Task: estimate the GGA-PBEsol result for Be2Zn2S3Se (#156).
Answer: ρ 3.862 g/cm³, nearest-neighbor distance averaged over all atoms 2.192 Å, length of lattice vector a 3.652 Å, c lattice constant 12.06 Å and average of the 4 shortest interatomic distances from the Be site 2.183 Å

Q: What does r²SCAN give for MnCr6Al6 (#71)?
A: The ρ is 4.835 g/cm³, the nearest-neighbor distance averaged over all atoms is 2.532 Å, the length of lattice vector a is 4.934 Å, the unit-cell parameter b is 8.531 Å, the c lattice constant is 8.630 Å and the mean distance between the Al site and its first-shell neighbors is 2.704 Å.

Q: What does r²SCAN give for Zr4Fe7Ge6 (#229) (biaxially strained by +4.5% in the (001) plane)?
A: The ρ is 7.324 g/cm³, the nearest-neighbor distance averaged over all atoms is 2.592 Å, the first-shell Fe bond distance (max.) is 2.591 Å and the out-of-plane strain ε_⊥ for the (001) orientation is -5.174 %.

Task: estimate the r2SCAN+D3(BJ) result for C2H4N2S2 (P21/c).
Answer: ρ 1.644 g/cm³, nearest-neighbor distance averaged over all atoms 1.178 Å, conventional-cell β 106.1 °, shortest N nearest-neighbour distance 1.030 Å and first-shell N bond distance (max.) 1.030 Å

Q: What does r²SCAN give for Ba2MnB2O6 (#12) (spin-paired calculation)?
A: The ρ is 5.577 g/cm³ and the nearest-neighbor distance averaged over all atoms is 1.692 Å.

Task: estimate the HSE result for BaSr2S3 (C2/c).
Answer: ρ 3.860 g/cm³, nearest-neighbor distance averaged over all atoms 3.031 Å, length of lattice vector a 7.557 Å, unit-cell parameter b 13.09 Å, c lattice constant 7.540 Å and conventional-cell β 109.4 °

Task: estimate the r²SCAN result for Ta5Co (P4/mmm).
Answer: ρ 15.94 g/cm³, nearest-neighbor distance averaged over all atoms 2.771 Å, length of lattice vector a 3.211 Å, c lattice constant 9.737 Å and average of the 8 shortest interatomic distances from the Co site 2.706 Å

Task: estimate the r²SCAN result for La5ScSb6 (C2/m).
Answer: ρ 6.041 g/cm³, nearest-neighbor distance averaged over all atoms 3.154 Å, length of lattice vector a 7.911 Å, unit-cell parameter b 13.70 Å, c lattice constant 7.913 Å and conventional-cell β 109.6 °

Q: What does r2SCAN+rVV10 give for Ir2Se3 (#166)?
A: The ρ is 10.32 g/cm³, the nearest-neighbor distance averaged over all atoms is 2.437 Å, the length of lattice vector a is 3.690 Å, the c lattice constant is 50.86 Å and the average of the 6 shortest interatomic distances from the Ir site is 2.544 Å.

Q: What does r²SCAN give for LuAgP2 (#129)?
A: The ρ is 7.963 g/cm³, the nearest-neighbor distance averaged over all atoms is 2.709 Å, the length of lattice vector a is 3.759 Å, the c lattice constant is 10.18 Å and the average of the 8 shortest interatomic distances from the Ag site is 2.677 Å.

Q: What does GGA-PBEsol give for Pu4YCo3 (I4/mcm) (remark: doubtful)?
A: The ρ is 13.55 g/cm³, the nearest-neighbor distance averaged over all atoms is 2.644 Å, the length of lattice vector a is 10.19 Å, the c lattice constant is 5.866 Å and the average of the 6 shortest interatomic distances from the Y site is 2.830 Å.

Task: estimate the GGA-PBEsol result for V3CoNi3Si5 (#160).
Answer: ρ 5.558 g/cm³, nearest-neighbor distance averaged over all atoms 2.305 Å, length of lattice vector a 3.773 Å, c lattice constant 38.42 Å and average of the 8 shortest interatomic distances from the Co site 2.318 Å

Task: estimate the r²SCAN result for Hg3SSe2 (#156).
Answer: ρ 7.693 g/cm³, nearest-neighbor distance averaged over all atoms 2.631 Å, length of lattice vector a 4.316 Å, c lattice constant 21.18 Å and average of the 4 shortest interatomic distances from the Hg site 2.646 Å

Task: estimate the r²SCAN result for Sb2TeO6 (#41).
Answer: ρ 6.360 g/cm³, c lattice constant 5.397 Å and average of the 6 shortest interatomic distances from the Sb site 2.351 Å

Task: estimate the HSE result for Cs2BaCdAs2 (#49).
Answer: ρ 4.795 g/cm³ and nearest-neighbor distance averaged over all atoms 3.163 Å

Task: estimate the r²SCAN result for NiMo7 (P4/mmm).
Answer: ρ 9.991 g/cm³, nearest-neighbor distance averaged over all atoms 2.699 Å, length of lattice vector a 4.425 Å, c lattice constant 6.198 Å and average of the 8 shortest interatomic distances from the Ni site 2.707 Å

Q: What does r²SCAN give for bixbyite Sc2O3?
A: The ρ is 3.816 g/cm³, the nearest-neighbor distance averaged over all atoms is 2.092 Å, the length of lattice vector a is 9.866 Å and the average of the 6 shortest interatomic distances from the Sc site is 2.126 Å.
Experiment gives it a density of 3.84 g/cm³ (ceramic, 298 K) and a = 9.846 Å (cubic C-type (bixbyite)).

Task: estimate the r²SCAN result for Y3PtLi2 (#164).
Answer: ρ 5.780 g/cm³, nearest-neighbor distance averaged over all atoms 3.052 Å, length of lattice vector a 5.010 Å, c lattice constant 6.287 Å and average of the 14 shortest interatomic distances from the Li site 3.305 Å

Task: estimate the r²SCAN result for Ti4C2AsSe (#187).
Answer: ρ 5.729 g/cm³, nearest-neighbor distance averaged over all atoms 2.287 Å, length of lattice vector a 3.242 Å, c lattice constant 11.76 Å and average of the 3 shortest interatomic distances from the Ti site 2.179 Å

Q: What does HSE give for cubic perovskite BaSiO3?
A: The ρ is 6.589 g/cm³, the nearest-neighbor distance averaged over all atoms is 2.044 Å, the length of lattice vector a is 3.775 Å and the average of the 12 shortest interatomic distances from the Ba site is 2.669 Å.
When BaSiO3 (P212121) is measured, the density is 4.4 g/cm³ (given as specific gravity).

Task: estimate the r²SCAN result for ordered Sn1.25Si0.75C (#156).
Answer: ρ 5.637 g/cm³, nearest-neighbor distance averaged over all atoms 2.183 Å, length of lattice vector a 3.268 Å, c lattice constant 23.12 Å and average of the 4 shortest interatomic distances from the C site 1.992 Å

Task: estimate the GGA-PBEsol result for Y5NiS4 (I4/m).
Answer: ρ 5.106 g/cm³, nearest-neighbor distance averaged over all atoms 2.715 Å, length of lattice vector a 8.643 Å, c lattice constant 5.498 Å and average of the 6 shortest interatomic distances from the S site 2.745 Å

Task: estimate the r²SCAN result for NaLiSnF6 (#149).
Answer: ρ 4.062 g/cm³, nearest-neighbor distance averaged over all atoms 2.019 Å, length of lattice vector a 5.154 Å, c lattice constant 4.667 Å and average of the 6 shortest interatomic distances from the Sn site 1.987 Å

Q: What does GGA-PBEsol give for CoCd2 (Fddd)?
A: The ρ is 9.194 g/cm³, the nearest-neighbor distance averaged over all atoms is 2.625 Å, the length of lattice vector a is 5.177 Å, the unit-cell parameter b is 8.823 Å, the c lattice constant is 17.95 Å and the average of the 4 shortest interatomic distances from the Cd site is 2.678 Å.